Within B2GP-PLYP-D3(BJ)//ωB97X-D3(BJ), the gas-phase dissociation Rh(CNMe) → Rh + CNMe (CNMe: methyl isocyanide) (remark: not checked against measurements; a ground state's spin is unsure; an atom's spin-orbit lowering may be too small) is found to have a BDE(0 K) of 2.31 eV.

the gas-phase dissociation Ga(NMe3) → Ga + NMe3 was studied in r2SCAN-D4//ωB97X-D3(BJ) (remark: not checked against measurements), where its BDE(0 K) equals 0.58 eV.

the gas-phase dissociation CHF2CH2 → CH2=CF2 + H (parent molecule: 2,2-difluoroethyl radical) was studied in PBE0-D3(BJ)//ωB97X-D3(BJ) (remark: not checked against measurements), where its BDE(0 K) equals 1.54 eV.

Within ωB97M-V//ωB97X-D3(BJ), the dissociation of CH₂(SiH₃)₂ into SiH₃CH₂SiH₂ and H in the gas phase (parent molecule: 1,3-disilapropane) (remark: not checked against measurements) is found to have a BDE(0 K) of 3.93 eV.

Within PBE0-D3(BJ)//ωB97X-D3(BJ), the gas-phase dissociation GaMe(OiPr) → GaMe + OiPr (remark: not checked against measurements) is found to have a BDE(0 K) of 2.31 eV.

Within r2SCAN-D4//ωB97X-D3(BJ), the gas-phase dissociation MoO2Cl(OiPr) → MoO2Cl + OiPr (remark: not checked against measurements) is found to have a BDE(0 K) of 4.32 eV.

the gas-phase dissociation Hf(NMe2)2(OiPr) → Hf(NMe2)(OiPr) + NMe2 was studied in PBE0-D3(BJ)//ωB97X-D3(BJ) (remark: not checked against measurements), where its BDE(0 K) equals 3.75 eV.

Within ωB97M-V//ωB97X-D3(BJ), the MoCl₂(CO)₂ + CO dissociation channel of the isolated MoCl₂(CO)₃ molecule (remark: not checked against measurements; a ground state's spin is unsure) is found to have a BDE(0 K) of 0.77 eV.

Within B2GP-PLYP-D3(BJ)//ωB97X-D3(BJ), the gas-phase dissociation GaMe(Me-amd) → Ga(Me-amd) + CH3 (Me-amd: N,N'-dimethylacetamidinato) (remark: not checked against measurements) is found to have a BDE(0 K) of 1.26 eV.

Within r2SCAN-D4//ωB97X-D3(BJ), the gas-phase dissociation RuS → Ru + S (remark: not checked against measurements; an atom's spin-orbit lowering may be too small) is found to have a BDE(0 K) of 4.37 eV.

Within r2SCAN-D4//ωB97X-D3(BJ), the gas-phase dissociation LaCl3(NHMe2) → LaCl3 + HNMe2 (remark: not checked against measurements) is found to have a BDE(0 K) of 1.39 eV.

the gas-phase dissociation Rh(allyl)(CO) → Rh(allyl) + CO was studied in ωB97M-V//ωB97X-D3(BJ) (remark: not checked against measurements), where its BDE(0 K) equals 1.81 eV.